Q: What does MACE-MPA-0 (machine-learned potential) give for a neutral Ni monovacancy (VNi) (site 1 of 3) in tetragonal Y2Ni4ZnAs3 (P-4m2) (30-atom cell, chemical potentials of the pure elements)?
A: The formation energy E_f is 0.64 eV.

Task: estimate the DFT-r2SCAN result for a neutral Ga-on-Au antisite (site 1 of 3) in Sr2Au4Ga3Al (P-4m2) (30-atom cell, from the pure elements).
Answer: formation energy E_f 0.23 eV

Q: What does DFT-PBEsol give for a neutral Bi monovacancy (VBi) in cubic Bi2Pd (Fm-3m) (Pd-rich environment, 24 atoms per supercell) (remark: doubtful)?
A: The formation energy E_f is 1.05 eV.

Task: estimate the DFT-PBEsol result for neutral antisite Ti on the S sublattice (TiS) (4-fold site) in a sheet of titanium trisulphide (Ti-rich environment, 32 atoms per supercell).
Answer: formation energy E_f 0.77 eV

Q: What does DFT-PBEsol give for neutral antisite Na on the Ru sublattice (NaRu) in monoclinic NaSr2RuO6 (P2_1/c) (40-atom cell, chemical potentials of the pure elements)?
A: The formation energy E_f is 8.64 eV.

Task: estimate the r²SCAN+SOC result for neutral antisite Ti on the La sublattice (TiLa) in tetragonal BaLaTi2O5 (P4/mmm) (36-atom cell, chemical potentials of the pure elements) (remark: doubtful: it includes the strain energy of another functional's geometry).
Answer: formation energy E_f 3.44 eV

Q: What does DFT-PBEsol give for a neutral In monovacancy (VIn) (site 4 of 5) in monoclinic ordered In0.625Al0.375Sb (Cm) (48-atom cell, chemical potentials of the pure elements)?
A: The formation energy E_f is 1.88 eV.

Task: estimate the r²SCAN+SOC result for a neutral Au-on-Zr antisite in Zr3PtNiAuZn3 (P3) (27-atom cell, from the pure elements) (remark: doubtful: it includes the strain energy of another functional's geometry).
Answer: formation energy E_f 1.79 eV

Task: estimate the vdW-DF2 result for neutral antisite As on the Al sublattice (AsAl) (next to 1 As and 3 P) in monoclinic ordered In0.5Al0.5P0.375As0.625 (Cm) (32-atom cell, chemical potentials of the pure elements) (remark: doubtful: it includes the strain energy of another functional's geometry).
Answer: formation energy E_f 3.14 eV

Q: What does rev-vdW-DF2 give for a neutral Ca vacancy in CaY2HfP4 (P2/m) (32-atom cell, from the pure elements) (remark: doubtful: it includes the strain energy of another functional's geometry)?
A: The formation energy E_f is 5.31 eV.

Task: estimate the r²SCAN+rVV10 result for a neutral Zr monovacancy (v_Zr) (site 2 of 3) in tetragonal HfZr3VN5 (I4mm) (50-atom cell, chemical potentials of the pure elements) (remark: not the ground state; doubtful: it includes the strain energy of another functional's geometry).
Answer: formation energy E_f 3.90 eV

Task: estimate the AM05 result for neutral interstitial B (B_i) in orthorhombic ScZrCu10 (Pmmm) (24-atom cell, chemical potentials of the pure elements) (remark: doubtful: it includes the strain energy of another functional's geometry).
Answer: formation energy E_f 0.36 eV

Task: estimate the PET-MAD-S 1.6 (machine-learned potential) result for a neutral W monovacancy (VW) (site 2 of 3) in orthorhombic Ta2NbW5 (Pmm2) (32-atom cell, chemical potentials of the pure elements).
Answer: formation energy E_f 3.90 eV

Task: estimate the PET-OMat-S (machine-learned potential) result for neutral antisite Nb on the Rh sublattice (NbRh) in tetragonal Nb2RhCo2 (P4/mbm) (30-atom cell, chemical potentials of the pure elements).
Answer: formation energy E_f 0.87 eV

Q: What does DFT-PBEsol give for a neutral Ar interstitial in ZnIn3AsSe4 (P1) (36-atom cell, from the pure elements)?
A: The formation energy E_f is 2.32 eV.

Task: estimate the DFT-PBEsol result for a neutral Si vacancy in Ti2SiGe3 (C222) (36-atom cell, from the pure elements).
Answer: formation energy E_f 2.34 eV